Relaxed structures from a DFT study of Ti(CH3NCH2)(N(CH3)2)3 adsorbed on Si/Ti-terminated C54-TiSi2(131) (axes a < b < c)

They can include metastable forms and reference structures, such as a clean host or a free molecule. Learned potentials proposed many of the starting structures, and made any amorphous part.

A slab (C8H23N4Si80Ti41), relaxed in rev-vdW-DF2 with the first 60 atoms held:
156
Lattice="15.1954 0 0 -5.8496 12.1247 0 0 0 27.5" pbc="T T F"
Si 11.738 0.119 6.04
Si 14.413 0.924 6
Ti 1.853 1.734 6.02
Si 4.489 2.544 6.04
Si 7.165 3.349 6
Ti 9.801 4.159 6.02
Si 12.437 4.969 6.04
Si -0.084 5.774 6
Ti 2.553 6.584 6.02
Si 5.189 7.394 6.04
Si 7.864 8.199 6
Ti 10.5 9.009 6.02
Si -2.059 9.819 6.04
Si 0.616 10.623 6
Ti 3.252 11.434 6.02
Si 3.791 0.17 6.575
Ti 6.427 0.98 6.595
Si 9.063 1.79 6.615
Si 11.738 2.595 6.575
Ti -0.821 3.405 6.595
Si 1.815 4.215 6.615
Si 4.49 5.019 6.575
Ti 7.126 5.83 6.595
Si 9.763 6.64 6.615
Si -2.758 7.444 6.575
Ti -0.122 8.255 6.595
Si 2.514 9.065 6.615
Si 5.189 9.869 6.575
Ti 7.826 10.679 6.595
Si -4.734 11.49 6.615
Si 10.264 0.332 8.302
Ti 12.9 1.142 8.322
Si 0.341 1.952 8.342
Si 3.016 2.757 8.302
Ti 5.652 3.567 8.322
Si 8.288 4.377 8.342
Si 10.963 5.181 8.302
Ti -1.596 5.992 8.322
Si 1.04 6.802 8.342
Si 3.715 7.606 8.302
Ti 6.351 8.417 8.322
Si 8.988 9.227 8.342
Si -3.533 10.031 8.302
Ti -0.897 10.842 8.322
Si 1.74 11.652 8.342
Ti 2.279 0.388 8.898
Si 4.915 1.198 8.918
Si 7.59 2.002 8.878
Ti 10.226 2.812 8.898
Si 12.862 3.623 8.918
Si 0.342 4.427 8.878
Ti 2.978 5.237 8.898
Si 5.614 6.048 8.918
Si 8.289 6.852 8.878
Ti 10.925 7.662 8.898
Si -1.634 8.473 8.918
Si 1.041 9.277 8.878
Ti 3.677 10.087 8.898
Si 6.313 10.898 8.918
Si 8.988 11.702 8.878
Si 14.056 2.137 10.614
Si 6.806 4.599 10.627
Si -0.449 7.006 10.627
Si 7.514 9.448 10.612
Si 0.247 11.854 10.609
Ti 8.726 0.558 10.68
Si 11.362 1.371 10.683
Ti 1.481 2.972 10.669
Si 4.12 3.81 10.674
Ti 9.422 5.412 10.666
Si 12.059 6.219 10.689
Ti 2.174 7.832 10.669
Si 4.803 8.628 10.674
Ti 10.131 10.242 10.683
Si -2.432 11.071 10.68
Si 0.78 0.602 11.203
Si 3.463 1.446 11.154
Ti 6.062 2.22 11.157
Si 11.383 3.859 11.187
Ti -1.161 4.629 11.173
Si 4.137 6.295 11.181
Si -3.094 8.707 11.178
Ti -0.477 9.482 11.208
Si 4.817 11.102 11.162
Si 8.682 3.053 11.265
Si 1.431 5.468 11.26
Ti 6.771 7.07 11.253
Si 9.366 7.881 11.301
Si 2.103 10.317 11.306
Ti 7.446 11.92 11.391
Ti 6.012 9.605 12.849
Si 7.113 0.724 12.895
Si 9.939 1.568 12.898
Ti 12.555 2.362 12.873
Si -0.017 3.188 12.919
Si 2.766 4.004 12.893
Ti 5.275 4.824 12.88
Si 10.698 6.374 12.937
Ti -1.976 7.22 12.894
Si 3.449 8.848 12.887
Si -3.793 11.261 12.93
Ti -1.286 12.082 12.866
Si 7.901 5.564 12.998
Si 0.625 7.994 12.961
Si 8.649 10.395 12.991
Ti 1.997 1.651 13.403
Si 7.173 3.174 13.407
Si 12.626 4.797 13.423
Ti 2.646 6.496 13.443
Si 14.646 0.826 13.525
Si 4.66 2.408 13.515
Si -0.021 5.629 13.482
Si 7.959 8.041 13.534
Ti 10.635 8.891 13.457
Si -1.918 9.672 13.527
Si 0.627 10.447 13.486
Si 5.827 12.032 13.539
Ti 9.912 3.991 13.619
Si 5.277 7.262 13.552
Ti 3.255 11.38 13.647
H 12.959 2.373 14.868
C 13.419 1.332 15.021
H 3.745 10.099 15.226
N 12.335 0.368 15.253
H 7.168 1.255 15.578
Ti 10.426 1.361 15.569
N 2.989 12.084 15.628
N 9.992 3.499 15.688
H 7.886 10.991 15.781
H 14.023 1.511 15.929
H 7.917 3.071 15.984
H 11.995 4.198 16.02
H 6.183 10.542 16.014
C 3.343 10.737 16.08
C 6.901 11.368 16.111
H 0.953 11.735 16.116
C 7.552 0.419 16.178
H 10.736 5.44 16.197
C 8.725 3.651 16.443
C 10.972 4.375 16.378
H 8.402 4.709 16.446
H 2.469 10.193 16.471
H 4.158 10.717 16.821
H 7.632 0.75 17.227
H 6.965 11.673 17.166
H 12.447 2.326 17.301
N 10.656 1.19 17.52
H 8.86 3.325 17.492
H 10.934 4.211 17.468
C 11.847 1.821 18.071
H 9.058 0.009 18.266
C 9.945 0.548 18.607
H 12.503 1.078 18.571
H 11.59 2.577 18.839
H 4.748 11.947 19.137
H 9.619 1.288 19.367

A slab (C8H23N4Si80Ti41), relaxed in rev-vdW-DF2 with the first 60 atoms held:
156
Lattice="15.1954 0 0 -5.8496 12.1247 0 0 0 27.5" pbc="T T F"
Si 11.738 0.119 6.04
Si 14.413 0.924 6
Ti 1.853 1.734 6.02
Si 4.489 2.544 6.04
Si 7.165 3.349 6
Ti 9.801 4.159 6.02
Si 12.437 4.969 6.04
Si -0.084 5.774 6
Ti 2.553 6.584 6.02
Si 5.189 7.394 6.04
Si 7.864 8.199 6
Ti 10.5 9.009 6.02
Si -2.059 9.819 6.04
Si 0.616 10.623 6
Ti 3.252 11.434 6.02
Si 3.791 0.17 6.575
Ti 6.427 0.98 6.595
Si 9.063 1.79 6.615
Si 11.738 2.595 6.575
Ti -0.821 3.405 6.595
Si 1.815 4.215 6.615
Si 4.49 5.019 6.575
Ti 7.126 5.83 6.595
Si 9.763 6.64 6.615
Si -2.758 7.444 6.575
Ti -0.122 8.255 6.595
Si 2.514 9.065 6.615
Si 5.189 9.869 6.575
Ti 7.826 10.679 6.595
Si -4.734 11.49 6.615
Si 10.264 0.332 8.302
Ti 12.9 1.142 8.322
Si 0.341 1.952 8.342
Si 3.016 2.757 8.302
Ti 5.652 3.567 8.322
Si 8.288 4.377 8.342
Si 10.963 5.181 8.302
Ti -1.596 5.992 8.322
Si 1.04 6.802 8.342
Si 3.715 7.606 8.302
Ti 6.351 8.417 8.322
Si 8.988 9.227 8.342
Si -3.533 10.031 8.302
Ti -0.897 10.842 8.322
Si 1.74 11.652 8.342
Ti 2.279 0.388 8.898
Si 4.915 1.198 8.918
Si 7.59 2.002 8.878
Ti 10.226 2.812 8.898
Si 12.862 3.623 8.918
Si 0.342 4.427 8.878
Ti 2.978 5.237 8.898
Si 5.614 6.048 8.918
Si 8.289 6.852 8.878
Ti 10.925 7.662 8.898
Si -1.634 8.473 8.918
Si 1.041 9.277 8.878
Ti 3.677 10.087 8.898
Si 6.313 10.898 8.918
Si 8.988 11.702 8.878
Si 14.048 2.148 10.619
Si 6.8 4.608 10.614
Si -0.432 7.008 10.609
Si 7.52 9.417 10.606
Si 0.252 11.862 10.629
Ti 8.716 0.569 10.686
Si 11.367 1.38 10.691
Ti 1.473 2.964 10.666
Si 4.1 3.785 10.662
Ti 9.432 5.408 10.679
Si 12.086 6.223 10.663
Ti 2.178 7.833 10.711
Si 4.8 8.658 10.688
Ti 10.124 10.248 10.678
Si -2.434 11.072 10.678
Si 4.126 6.262 11.133
Si 3.442 1.436 11.171
Ti 6.066 2.22 11.191
Si 11.393 3.871 11.207
Ti -1.162 4.634 11.186
Si -3.094 8.713 11.196
Ti -0.469 9.486 11.19
Si 4.83 11.156 11.167
Ti 7.47 11.902 11.229
Si 0.713 0.605 11.284
Si 8.684 3.05 11.276
Si 1.401 5.449 11.27
Si 9.439 7.872 11.252
Si 2.118 10.33 11.277
Ti 6.746 7.076 11.364
Ti 5.279 4.799 12.843
Ti 5.98 9.682 12.809
Si 9.995 1.607 12.94
Ti 12.538 2.366 12.892
Si 2.768 3.977 12.898
Si 10.711 6.404 12.927
Ti -1.94 7.213 12.852
Si -3.78 11.257 12.867
Ti -1.284 12.088 12.88
Si 7.158 0.746 12.984
Si -0.081 3.148 12.955
Si 7.962 5.594 12.989
Si 0.604 8.018 12.973
Si 3.438 8.867 13.014
Si 8.589 10.451 13.004
Ti 1.96 1.636 13.433
Si 7.178 3.181 13.406
Si 12.623 4.805 13.444
Ti 2.606 6.472 13.396
Ti 3.351 11.369 13.438
Si 14.505 0.784 13.526
Si 4.624 2.405 13.53
Si -0.003 5.616 13.491
Si 8.043 8.092 13.531
Si -1.843 9.664 13.474
Si 0.68 10.485 13.497
Si 6.004 12.098 13.503
Ti 9.885 4.134 13.643
Si 5.177 7.242 13.573
Ti 10.645 8.859 13.627
H -4.854 10.156 15.228
C 6.112 7.041 15.295
N 7.399 7.796 15.293
H 6.298 5.962 15.441
H -2.705 6.7 15.375
Ti 9.294 6.749 15.539
N 10.915 8.101 15.583
N 9.726 4.627 15.703
H 6.29 9.559 15.737
H 8.047 9.748 15.847
H 7.649 4.16 15.967
C -3.007 7.524 16.044
H -2.205 8.281 16.004
H 11.822 4.852 16.076
H 5.485 7.368 16.142
C 7.224 9.053 16.051
C -4.49 9.468 16.061
H 8.747 2.789 16.21
C 8.633 3.878 16.367
H -3.555 9.924 16.423
C 10.939 4.379 16.517
H 11.149 3.295 16.574
H 9.924 9.556 16.83
H -3.063 7.116 17.068
H 7.174 8.85 17.132
H 7.196 5.992 17.385
H 8.648 4.062 17.454
H 10.794 4.761 17.545
N 9.095 6.957 17.5
C 7.869 6.463 18.112
H 10.833 7.976 18.178
H 7.306 7.282 18.607
C 9.906 7.537 18.552
H 8.083 5.713 18.901
H 9.349 8.334 19.091
H 10.178 6.779 19.316

A slab (C8H23N4Si80Ti41), relaxed in rev-vdW-DF2 with the first 60 atoms held:
156
Lattice="15.1954 0 0 -5.8496 12.1247 0 0 0 27.5" pbc="T T F"
Si 11.738 0.119 6.04
Si 14.413 0.924 6
Ti 1.853 1.734 6.02
Si 4.489 2.544 6.04
Si 7.165 3.349 6
Ti 9.801 4.159 6.02
Si 12.437 4.969 6.04
Si -0.084 5.774 6
Ti 2.553 6.584 6.02
Si 5.189 7.394 6.04
Si 7.864 8.199 6
Ti 10.5 9.009 6.02
Si -2.059 9.819 6.04
Si 0.616 10.623 6
Ti 3.252 11.434 6.02
Si 3.791 0.17 6.575
Ti 6.427 0.98 6.595
Si 9.063 1.79 6.615
Si 11.738 2.595 6.575
Ti -0.821 3.405 6.595
Si 1.815 4.215 6.615
Si 4.49 5.019 6.575
Ti 7.126 5.83 6.595
Si 9.763 6.64 6.615
Si -2.758 7.444 6.575
Ti -0.122 8.255 6.595
Si 2.514 9.065 6.615
Si 5.189 9.869 6.575
Ti 7.826 10.679 6.595
Si -4.734 11.49 6.615
Si 10.264 0.332 8.302
Ti 12.9 1.142 8.322
Si 0.341 1.952 8.342
Si 3.016 2.757 8.302
Ti 5.652 3.567 8.322
Si 8.288 4.377 8.342
Si 10.963 5.181 8.302
Ti -1.596 5.992 8.322
Si 1.04 6.802 8.342
Si 3.715 7.606 8.302
Ti 6.351 8.417 8.322
Si 8.988 9.227 8.342
Si -3.533 10.031 8.302
Ti -0.897 10.842 8.322
Si 1.74 11.652 8.342
Ti 2.279 0.388 8.898
Si 4.915 1.198 8.918
Si 7.59 2.002 8.878
Ti 10.226 2.812 8.898
Si 12.862 3.623 8.918
Si 0.342 4.427 8.878
Ti 2.978 5.237 8.898
Si 5.614 6.048 8.918
Si 8.289 6.852 8.878
Ti 10.925 7.662 8.898
Si -1.634 8.473 8.918
Si 1.041 9.277 8.878
Ti 3.677 10.087 8.898
Si 6.313 10.898 8.918
Si 8.988 11.702 8.878
Si 14.063 2.158 10.609
Si 6.821 4.567 10.606
Si -0.447 7.012 10.629
Si 7.499 9.423 10.619
Si 0.251 11.883 10.614
Ti 8.732 0.558 10.68
Si 11.387 1.373 10.664
Ti 1.479 2.983 10.711
Si 4.1 3.808 10.688
Ti 9.425 5.398 10.678
Si 12.062 6.222 10.678
Ti 2.167 7.844 10.686
Si 4.818 8.655 10.691
Ti 10.119 10.239 10.665
Si -2.449 11.06 10.662
Si 3.426 1.412 11.133
Si 11.402 3.862 11.196
Ti -1.168 4.636 11.19
Si 4.13 6.306 11.167
Ti 6.771 7.052 11.229
Si -3.107 8.711 11.171
Ti -0.483 9.495 11.191
Si 4.844 11.146 11.207
Ti 7.484 11.909 11.186
Si 0.702 0.599 11.27
Si 8.74 3.022 11.252
Si 1.419 5.48 11.277
Si 9.36 7.88 11.284
Si 2.135 10.325 11.276
Ti 6.047 2.227 11.364
Ti 5.281 4.832 12.808
Ti -1.271 12.074 12.843
Si 10.011 1.554 12.927
Ti 12.556 2.363 12.853
Si 10.717 6.407 12.867
Ti -1.983 7.238 12.88
Si 3.445 8.883 12.94
Ti 5.989 9.641 12.892
Si -3.781 11.252 12.898
Si 7.261 0.745 12.991
Si -0.095 3.168 12.973
Si 2.739 4.017 13.013
Si 7.892 5.602 13.003
Si 0.608 8.021 12.984
Si 8.566 10.422 12.954
Ti 1.907 1.622 13.396
Ti 2.651 6.519 13.438
Ti 10.607 8.91 13.434
Si 0.628 10.456 13.406
Si 6.072 12.079 13.445
Si 14.493 0.766 13.491
Si 7.346 3.243 13.531
Si 12.654 4.814 13.474
Si -0.019 5.635 13.496
Si 5.303 7.249 13.503
Si 7.957 8.059 13.526
Si -1.925 9.679 13.53
Si 4.478 2.393 13.573
Ti 9.947 4.008 13.627
Ti 3.334 11.409 13.644
H 9.649 5.303 15.231
C 5.411 2.203 15.297
N 6.7 2.954 15.293
H 5.593 1.125 15.45
H 11.79 1.84 15.372
Ti 8.592 1.901 15.539
N 10.219 3.247 15.582
H 5.6 4.724 15.733
N 3.168 11.903 15.703
H 7.358 4.904 15.844
C 11.492 2.665 16.04
H 12.296 3.42 15.998
C 6.531 4.213 16.048
H 1.087 11.455 15.965
H 4.783 2.538 16.14
C 10.015 4.614 16.062
H 5.265 12.115 16.078
H 2.172 10.076 16.218
H 10.953 5.067 16.421
C 2.068 11.166 16.369
C 4.378 11.649 16.52
H 4.581 10.564 16.58
H 9.236 4.702 16.835
H 11.438 2.258 17.065
H 6.48 4.013 17.13
H 6.481 1.17 17.391
N 8.392 2.112 17.5
H 2.082 11.357 17.455
H 4.233 12.034 17.547
C 7.162 1.632 18.116
H 10.142 3.113 18.175
H 6.611 2.459 18.613
C 9.215 2.676 18.552
H 7.369 0.88 18.904
H 8.667 3.472 19.102
H 9.488 1.909 19.307

A slab (C8H23N4Si80Ti41), relaxed in rev-vdW-DF2 with the first 60 atoms held:
156
Lattice="15.1954 0 0 -5.8496 12.1247 0 0 0 27.5" pbc="T T F"
Si 11.738 0.119 6.04
Si 14.413 0.924 6
Ti 1.853 1.734 6.02
Si 4.489 2.544 6.04
Si 7.165 3.349 6
Ti 9.801 4.159 6.02
Si 12.437 4.969 6.04
Si -0.084 5.774 6
Ti 2.553 6.584 6.02
Si 5.189 7.394 6.04
Si 7.864 8.199 6
Ti 10.5 9.009 6.02
Si -2.059 9.819 6.04
Si 0.616 10.623 6
Ti 3.252 11.434 6.02
Si 3.791 0.17 6.575
Ti 6.427 0.98 6.595
Si 9.063 1.79 6.615
Si 11.738 2.595 6.575
Ti -0.821 3.405 6.595
Si 1.815 4.215 6.615
Si 4.49 5.019 6.575
Ti 7.126 5.83 6.595
Si 9.763 6.64 6.615
Si -2.758 7.444 6.575
Ti -0.122 8.255 6.595
Si 2.514 9.065 6.615
Si 5.189 9.869 6.575
Ti 7.826 10.679 6.595
Si -4.734 11.49 6.615
Si 10.264 0.332 8.302
Ti 12.9 1.142 8.322
Si 0.341 1.952 8.342
Si 3.016 2.757 8.302
Ti 5.652 3.567 8.322
Si 8.288 4.377 8.342
Si 10.963 5.181 8.302
Ti -1.596 5.992 8.322
Si 1.04 6.802 8.342
Si 3.715 7.606 8.302
Ti 6.351 8.417 8.322
Si 8.988 9.227 8.342
Si -3.533 10.031 8.302
Ti -0.897 10.842 8.322
Si 1.74 11.652 8.342
Ti 2.279 0.388 8.898
Si 4.915 1.198 8.918
Si 7.59 2.002 8.878
Ti 10.226 2.812 8.898
Si 12.862 3.623 8.918
Si 0.342 4.427 8.878
Ti 2.978 5.237 8.898
Si 5.614 6.048 8.918
Si 8.289 6.852 8.878
Ti 10.925 7.662 8.898
Si -1.634 8.473 8.918
Si 1.041 9.277 8.878
Ti 3.677 10.087 8.898
Si 6.313 10.898 8.918
Si 8.988 11.702 8.878
Si 14.039 2.179 10.63
Si 6.803 4.584 10.628
Si -0.432 7.017 10.603
Si 7.495 9.429 10.616
Si 0.249 11.849 10.643
Ti 8.721 0.548 10.693
Si 11.366 1.387 10.677
Ti 1.475 2.987 10.67
Si 4.111 3.782 10.691
Ti 9.425 5.413 10.678
Si 12.054 6.209 10.685
Ti 2.195 7.813 10.657
Si 4.821 8.647 10.672
Ti 10.106 10.267 10.66
Si -2.437 11.066 10.712
Si 4.866 11.147 11.147
Ti 7.46 11.911 11.149
Si 0.734 0.632 11.23
Si 3.435 1.409 11.209
Ti 6.094 2.204 11.194
Si 11.386 3.874 11.178
Ti -1.175 4.649 11.246
Si 4.157 6.284 11.172
Ti 6.772 7.059 11.211
Si -3.133 8.692 11.151
Si 2.172 10.295 11.199
Si 8.674 3.046 11.268
Si 1.421 5.463 11.28
Si 9.358 7.897 11.287
Ti -0.467 9.491 11.322
Si 10.012 1.587 12.895
Ti 12.513 2.41 12.886
Si 2.743 3.999 12.891
Ti 5.282 4.812 12.882
Si 10.693 6.447 12.91
Ti -1.933 7.194 12.854
Si 0.709 7.962 12.932
Si 3.44 8.85 12.913
Ti 5.968 9.663 12.872
Si -3.951 11.311 12.902
Si 7.196 0.712 12.957
Si -0.049 3.176 13.009
Si 7.874 5.583 12.969
Si 8.525 10.454 12.95
Ti -1.298 12.061 13.04
Si 14.411 0.776 13.334
Si -2.164 9.636 13.295
Si 4.634 2.43 13.395
Ti 9.896 4.083 13.443
Ti 3.415 11.352 13.392
Si 7.244 3.202 13.479
Si 12.54 4.843 13.533
Si 0.022 5.644 13.549
Ti 2.688 6.486 13.452
Si 5.33 7.256 13.522
Si 7.908 8.044 13.48
Si 0.879 10.439 13.538
Si 6.067 12.11 13.516
Ti 1.938 1.62 13.638
Ti 10.552 8.975 13.624
H 2.718 2.78 15.209
C -0.069 10.507 15.247
N -1.029 11.639 15.234
H -0.586 9.53 15.322
Ti -3.079 11.246 15.526
N 1.623 0.964 15.629
H 14.936 0.008 15.737
N -4.269 9.369 15.671
H 6.39 0.849 15.762
H -2.603 8.028 15.825
H 4.769 1.488 16.03
H 11.003 7.256 16.018
H 9.008 10.269 15.961
C 5.371 0.577 16.096
C 2.237 2.22 16.069
H 0.614 10.579 16.112
H -0.282 1.712 16.204
C -3.61 8.17 16.242
C 0.307 0.78 16.267
H 1.486 2.914 16.479
C 9.687 9.568 16.459
H 9.142 8.612 16.56
H 3.058 2.097 16.793
H 5.427 0.248 17.148
H -1.643 9.614 17.181
H 0.388 0.487 17.327
H -3.541 8.25 17.341
H 9.925 9.945 17.471
N -2.863 11.337 17.48
C -1.966 10.302 17.975
H 2.006 0.916 18.279
H -1.048 10.739 18.42
C 2.66 0.094 18.579
H -2.447 9.692 18.765
H 3.577 0.539 19.022
H -3.697 11.667 19.398
